r2SCAN+U gives the (001) face of inverse spinel MnGa2O4 [P4122] a surface energy of 1.25 J/m2.
DFT (r2SCAN) gives Rb2PbTe2 [Ibam] a net magnetic moment of 0.00 μB/atom.
DFT (r2SCAN) predicts that B in an interstitial position (B_{i}) in Y8Rh3Pd21 [Fm-3m] has a binding energy of one added B atom of 3.08 eV, a volume that one added B atom takes up of 4.7 Å³ and a change of the cell's net moment with one B atom added of 2.72 μB.
HSE06+D3 gives ThCl2 [P63/mmc] a computed least direct gap of 1.38 eV, a computed band gap with spin-orbit coupling of 0.61 eV, a density of 6.35 g/cm³ and an energy above competing phases of 73 meV/atom.
r2SCAN+rVV10 predicts that CsPrBr4 [P4/nbm] has a density of 4.67 g/cm³ and an energy above competing phases of 98 meV/atom.
DFT (r2SCAN) gives the (201) face of Ni2B [Cmce] (no spin) a work function of 4.98 eV.
hybrid DFT (HSE06) gives AgGePH3I3 [Cc] a formation energy of -0.25 eV/atom.
a fit to the RPA's screening (on r2SCAN's bands) predicts that Na3BO3 [P21/c] has an inverse range of the screening of 1.33 Å⁻¹.